Computed values

PBE0-D3(BJ) on r2SCAN+rVV10 geometries gives the reaction Si-CH3 + H2S → Si-SH + CH4 of one molecule with one Si-CH3 bond in Si27C18O45H54 model of organosilicate glass (SiCOH) with a methyl-to-silicon ratio of 2:3 (at one 1.83 Å bond picked as typical, with the attacked Si bonded to 3 O and 1 C, and the leaving C to 3 H and 1 Si at angles of 109°, 110° and 113° to the bond) (remark: the same calculation in r2SCAN+rVV10 missed its lab check on reaction energies; the glass is a bond-switching model) a final-state energy relative to the free reactant molecule and pristine glass (by-product in the gas phase, negative if exoergic) of -0.67 eV.

optB88-vdW//r2SCAN+rVV10 predicts that the reaction Hf(NMe2)4 → C8H23HfN4* + H* (by C-H scission; Hf(NMe2)4 = tetrakis(dimethylamido)hafnium) at a full inhibitor layer of 3-hexyne (bound by hexyne → C6H9* + ½ H2; 3.4 per nm²) on clean (110) surface of tungsten (1.48 nm² cell) (remark: not checked against measurements; a product has no bond to the surface, and might desorb) has an energy change of reaction from isolated reactants to adsorbed products of 0.02 eV.

rev-vdW-DF2//r2SCAN+rVV10 predicts that the reaction [C2H3O2]* + AlMe3 → Me* + [C2H3O2]AlMe2* (AlMe3 = trimethylaluminium) at a full inhibitor layer of acetic acid (bound by AcOH → C2H3O2* + ½ H2; 6.7 per nm²) on clean (111) surface of copper (1.48 nm² cell) (remark: not checked against measurements) has an energy change of reaction from isolated reactants to adsorbed products of -1.33 eV.

RPBE//rev-vdW-DF2 gives the reaction Me-amd* + HI* → HMe-amd* + I* on Ni(111) (HMe-amd: N,N'-dimethylacetamidine, Me-amd: N,N'-dimethylacetamidinate) (remark: not checked against measurements) a reaction energy relative to isolated adsorbed species, without coadsorbate interactions of -1.43 eV.

RPBE//r2SCAN+rVV10 predicts that the etch step (*N)2SiF2 + HF(g) + iPrOH(g) → (*N)SiF3 + *NH + CH3(CH(CH3)(OH))(g) (HF breaking the Si-N back bond, with iPrOH as the proton's relay; once the site has reacted with 1 HF; the site also has a dative bond to *NH2) on β-Si3N4(0001) slab capped with 6.0 NH2/nm² and 6.0 NH/nm² (1.50 nm² cell) (remark: not checked against measurements) has a reaction energy from separated reactants to separated products of 0.37 eV and a relative energy of the adsorbed product state (separated reactants = 0) of 0.32 eV.

r2SCAN+rVV10//rev-vdW-DF2 predicts that the surface reaction Rh(CH2CHCH2)2(ads) + O(ads) → Rh(CH2CHCH2)(CH2CHCH)(ads) + OH(ads) on Rh(211) (remark: this method puts whole depositions too far uphill; the slab's lower magnetic state isn't used) has a reaction energy relative to isolated adsorbed species, without coadsorbate interactions of -0.45 eV.

rev-vdW-DF2 gives the reaction CCHCH2CO* + O* → CCHCHCO* + OH* on Ru(0001) (remark: not checked against measurements) a reaction energy relative to isolated adsorbed species, without coadsorbate interactions of 0.28 eV.

rev-vdW-DF2 gives the loss of one H atom from adsorbed CH3C(CH2)OH to the Co/Si-terminated CoSi2(110) surface, leaving CH3C(CH)OH* and H* (remark: not checked against measurements) a reaction energy relative to isolated adsorbed species, without coadsorbate interactions of 0.16 eV.

optB88-vdW//r2SCAN+rVV10 gives the reaction SiMe(NMe2)3 → SiMe(NMe2)2* + NMe2* (SiMe(NMe2)3 = tris(dimethylamino)(methyl)silane) on amorphous HfO2 surface bearing 6.7 OH groups per nm² (1.19 nm² cell) (remark: not checked against measurements; one patch of a glass that a learned potential made; other bonds change too) an energy change of reaction from isolated reactants to adsorbed products of -1.00 eV.

r2SCAN+rVV10//rev-vdW-DF2 gives the reaction chain-C6* → CCCC* + C2* on Ru/Si-terminated CsCl-type RuSi(110) (chain-C6: a chain of bare carbon atoms) (remark: not checked against measurements; the surface itself rearranges) a reaction energy relative to isolated adsorbed species, without coadsorbate interactions of 0.88 eV.

r2SCAN+rVV10//rev-vdW-DF2 predicts that formation of adsorbed HCl from CoCl* and H*, leaving Co*, on Al/Co-terminated CoAl(110) (remark: this method puts whole depositions too far uphill; the energy of spin polarization is rev-vdW-DF2's; the program warned about an electronic state; the slab's lower magnetic state isn't used) has a reaction energy relative to isolated adsorbed species, without coadsorbate interactions of 2.26 eV.

optB88-vdW//rev-vdW-DF2 predicts that the reaction MoO(NH3)Cl2* → MoO(HCl)(NH2)Cl* on Mo/N-terminated β-Mo2N(001) (remark: this method puts whole depositions too far uphill) has a reaction energy relative to isolated adsorbed species, without coadsorbate interactions of 1.45 eV.

r2SCAN on r2SCAN+rVV10 geometries gives the reaction Si-H + HF → Si-F + H2 of one molecule with one Si-H bond in hydrogenated amorphous silicon carbide (SiC:H) with 42% H (modelled as Si40C44H60) (at one 1.48 Å bond picked as typical, with the attacked Si bonded to 1 H and 3 C, and the leaving H to 1 Si) (remark: the same calculation in r2SCAN+rVV10 missed its lab check on reaction energies; the glass is a bond-switching model) a final-state energy relative to the free reactant molecule and pristine glass (by-product in the gas phase, negative if exoergic) of -1.26 eV.

rev-vdW-DF2 predicts that the reaction NH2* + O* → NH* + OH* on Si-terminated C54-TiSi2(111) (remark: not checked against measurements) has a reaction energy relative to isolated adsorbed species, without coadsorbate interactions of 0.54 eV.

RPBE//rev-vdW-DF2 gives H loss from cyclo[C(CHCH3)CHCHCHCH]* to the surface, giving cyclo[C(CHCH2)CHCHCHCH]* + H*, on Ir(211) (remark: not checked against measurements) a reaction energy relative to isolated adsorbed species, without coadsorbate interactions of -0.53 eV.

optB88-vdW//rev-vdW-DF2 gives the decomposition of adsorbed CH3CH2CH2 to adsorbed CH3CH2CH and adsorbed H on the silicon-terminated (10-11) face of hexagonal MoSi2 (remark: not checked against measurements) a reaction energy relative to isolated adsorbed species, without coadsorbate interactions of -0.07 eV.

r2SCAN+rVV10//rev-vdW-DF2 predicts that the reaction cyclo[CH2CH2CH2CH2CH]* → cyclo[CH2CH2CH2CHCH]* + H* on Si-terminated NbSi2(10-12) (remark: not checked against measurements) has a reaction energy relative to isolated adsorbed species, without coadsorbate interactions of 0.15 eV.

r2SCAN+rVV10//rev-vdW-DF2 predicts that the reaction SiHCH2CHCH2* → SiCH2CHCH2* + H* on Ni/Si-terminated NiSi(111) (remark: not checked against measurements; the surface itself rearranges; a pose that displaces a surface atom is lower) has a reaction energy relative to isolated adsorbed species, without coadsorbate interactions of -0.41 eV.

rev-vdW-DF2 predicts that the elementary step CH2CH* → CH2* + CH* on Si-terminated IrSi(011) (b < a < c setting) (remark: not checked against measurements) has a reaction energy relative to isolated adsorbed species, without coadsorbate interactions of 0.85 eV.

RPBE//rev-vdW-DF2 predicts that the reaction SiBrCH3* → SiCH3* + Br* on Si-terminated tetragonal WSi2(112) (remark: not checked against measurements) has a reaction energy relative to isolated adsorbed species, without coadsorbate interactions of -0.41 eV.

RPBE//r2SCAN+rVV10 gives the reaction GeH2* → GeH* + H* (decomposition of an adsorbed fragment; the group's H moves to a surface Ge atom that is bonded to its site) bridging neighbouring atoms of two dimers in one row (Si and Si) on otherwise clean Si0.5Ge0.5(001)-(2×1) coherently strained to Si (−2.0% strain) (2.36 nm² cell) (remark: not checked against measurements; a state with two lone dangling bonds may have a lower, spin-polarized form; one random arrangement of the alloy; other bonds change too) an energy of the products relative to the reactants of -0.10 eV.

RPBE//rev-vdW-DF2 gives the reaction Al(CH3CH(CH2)CH3)2(EtCp)* → Al(CH3CH(CH2)CH3)2* + (EtCp)* on Al-terminated RuAl(100) (remark: this method puts whole depositions too far uphill) a reaction energy relative to isolated adsorbed species, without coadsorbate interactions of -0.21 eV.

optB88-vdW//rev-vdW-DF2 predicts that the reaction Al(C2H5)2(Cp)* → Al(C2H5)(Cp)* + C2H5* on Al-terminated Al3Ti(110) (remark: this method puts whole depositions too far uphill) has a reaction energy relative to isolated adsorbed species, without coadsorbate interactions of -0.35 eV.

rev-vdW-DF2//r2SCAN+rVV10 predicts that the reaction O-H* + GaCl3 → O-GaCl2* + HCl on amorphous SiO2 surface bearing 4.1 OH groups per nm² (1.45 nm² cell) (remark: not checked against measurements; one patch of a glass that a learned potential made; the reference surface relaxed to a lower form; the slab has a lower form) has an energy change of reaction from isolated reactants to adsorbed products of -0.36 eV, a reaction energy from the separated reactants to the separated products of -0.03 eV and a desorption energy of the gaseous by-product of 0.33 eV.

RPBE//rev-vdW-DF2 predicts that the Langmuir–Hinshelwood step SiCH3* + H* → CH4* + Si* on Si-terminated TaSi2(10-12) (remark: not checked against measurements) has a reaction energy relative to isolated adsorbed species, without coadsorbate interactions of 0.17 eV.

r2SCAN+rVV10//rev-vdW-DF2 predicts that the reaction Ti(NH3)I* → Ti(NH2)I* + H* on N/Ti-terminated TiN(100) (remark: this method puts whole depositions too far uphill) has a reaction energy relative to isolated adsorbed species, without coadsorbate interactions of -0.91 eV.

r2SCAN+rVV10 gives the reaction Si-CH3 + HCl → Si-Cl + CH4 of one molecule with one Si-CH3 bond in methylated silica glass (SiCOH) with equal numbers of methyl groups and Si atoms (simulation cell Si22C22O33H66) (lowest found in a search over such bonds) (remark: this method missed its lab check on reaction energies; the glass is a bond-switching model) a final-state energy relative to the free reactant molecule and pristine glass (by-product in the gas phase, negative if exoergic) of -1.25 eV.

HSE06-D3(BJ)//r2SCAN+rVV10 gives the reaction O-H* + Hf(NEtMe)4 → O-Hf(NEtMe)3* + HNEtMe (Hf(NEtMe)4 = tetrakis(ethylmethylamido)hafnium) on amorphous Si2N2O with 1.7 NH2, 3.4 OH and 3.4 NH per nm² (1.18 nm² cell) (remark: not checked against measurements; its edge-sharing tetrahedra may be unusually reactive; one patch of a glass that a learned potential made; the slab has a lower form) an energy change of reaction from isolated reactants to adsorbed products of -2.38 eV, a reaction energy from the separated reactants to the separated products of -1.71 eV, a reaction energy including product desorption, relative to the separated reactants, with the surface annealed of -1.86 eV and a desorption energy of the gaseous by-product of 0.67 eV.

rev-vdW-DF2 predicts that the AlH(CH3)Cl* fragmentation step giving AlHCl* + CH3* on a NiAl(110) slab with an Al/Ni mixed termination (remark: this method puts whole depositions too far uphill) has a reaction energy relative to isolated adsorbed species, without coadsorbate interactions of 0.66 eV.

RPBE//rev-vdW-DF2 gives the reaction AlH2(Me-amd)* → AlH(Me-amd)* + H* on Al-terminated θ-CuAl2(001) (Me-amd: N,N'-dimethylacetamidinate) (remark: this method puts whole depositions too far uphill) a reaction energy relative to isolated adsorbed species, without coadsorbate interactions of 0.16 eV.

optB88-vdW//rev-vdW-DF2 predicts that the reaction cyclo[CH2CH2CH2CH2CH]* → cyclo[CH2CH2CH2CHCH]* + H* on Mo(110) (remark: not checked against measurements) has a reaction energy relative to isolated adsorbed species, without coadsorbate interactions of -0.59 eV.

RPBE//rev-vdW-DF2 gives the loss of one H atom from adsorbed CH3C(CH3)NH to the Co/Si-terminated CoSi(100) surface, leaving CH3C(CH3)N* and H* (remark: not checked against measurements) a reaction energy relative to isolated adsorbed species, without coadsorbate interactions of -0.08 eV.